Computed values

Compound	Space group	Case	Method	Remark	Result
TaW5	Cmmm	-1.2% uniaxial strain along [001]	PBEsol	-	density of states within about 0.2 eV of the Fermi level 0.372 states/eV per atom; energy relative to the unstrained cell 2.646 meV/atom; uniaxial stress, positive in tension -4.484 GPa
CInTi$_{2}$	#194	-	r2SCAN	-	density of states within about 0.2 eV of the Fermi level 0.292 states/eV per atom
Pt3Cd	Pm-3m	+1.6% biaxial strain in the (001) plane, other dimensions held	WC	-	density of states within about 0.2 eV of the Fermi level 0.967 states/eV per atom; mean Fermi velocity 4.121 10⁵ m/s
MoNV	#157	-	HSE06	-	density of states within about 0.2 eV of the Fermi level 0.534 states/eV per atom
LaSeSiY	#160	in the unit cell of LaYGeSe	LAK	-	density of states within about 0.2 eV of the Fermi level 0.145 states/eV per atom
orthorhombic BCr	-	applied [100]–[010] shear of +1.2%	HSE06	-	density of states within about 0.2 eV of the Fermi level 0.411 states/eV per atom; mean Fermi velocity 4.970 10⁵ m/s; energy relative to the unstrained cell 0.901 meV/atom; shear stress 3.001 GPa
CFeMgNi$_{2}$	#123	-	OFR2	-	density of states within about 0.2 eV of the Fermi level 0.717 states/eV per atom; spin polarisation near the Fermi level 27.54 %; largest spin moment on one atom 1.755 μB
Al$_{2}$Ga$_{3}$N$_{4}$P	#160	(10$\bar{1}$0) plane strained biaxially by -0.5%	r2SCAN	-	density of states within about 0.2 eV of the Fermi level 0.061 states/eV per atom; energy relative to the unstrained cell 0.618 meV/atom; mean in-plane stress, positive in tension -1.646 GPa
AlGeHf$_{2}$Si	#44	-	HSE06	-	density of states within about 0.2 eV of the Fermi level 0.324 states/eV per atom; shear modulus (Hill average) 76.78 GPa; Young's modulus (Hill average) 194.0 GPa; Poisson's ratio (Hill average) 0.263; longitudinal speed of sound in a polycrystal 5.055 km/s; transverse speed of sound in a polycrystal 2.865 km/s
Rb₂MoH₄Br₂	I4/mmm	-	BEEF-vdW	-	density of states within about 0.2 eV of the Fermi level 0.619 states/eV per atom; spin polarisation near the Fermi level 99.59 %; largest spin moment on one atom 1.811 μB
AuGeSc	#186	-	LDA (VWN)	-	density of states within about 0.2 eV of the Fermi level 0.317 states/eV per atom
Fe5Li	P4/mmm	-	PBEsol	doubtful	density of states within about 0.2 eV of the Fermi level 0.999 states/eV per atom; spin polarisation near the Fermi level -15.69 %; shear modulus (Hill average) 36.86 GPa; Young's modulus (Hill average) 100.6 GPa; elastic constant C11 342.4 GPa; elastic constant C12 3.82 GPa
LaPRu	#129	-	HISS	-	density of states within about 0.2 eV of the Fermi level 0.239 states/eV per atom
Sc$_{2}$Si	#194	-	HSE12+SOC	-	density of states within about 0.2 eV of the Fermi level 0.794 states/eV per atom
Co$_{2}$MgPd$_{3}$	#164	-	HSE06	-	density of states within about 0.2 eV of the Fermi level 0.207 states/eV per atom; spin polarisation near the Fermi level -19.66 %; largest spin moment on one atom 2.158 μB
Al$_{4}$GaPt$_{2}$Si	#187	-	r2SCAN	-	density of states within about 0.2 eV of the Fermi level 0.249 states/eV per atom